crystal & space group & system & method & remark & result \\
\hline
anti-ThCr2Si2-type Gd2BiO2 & - & (001) plane strained biaxially by +2% & DFT (PBEsol) & - & density of states within about 0.2 eV of the Fermi level 0.146 states/eV per atom; spin polarisation near the Fermi level -9.61 %; largest spin moment on one atom 6.836 μB; energy relative to the unstrained cell 8.310 meV/atom; mean in-plane stress, positive in tension 3.193 GPa \\
SiCl2F3I & Cmce, orthorhombic & - & rVV10 & without LO-TO splitting & highest zone-center phonon frequency 958 cm-1 \\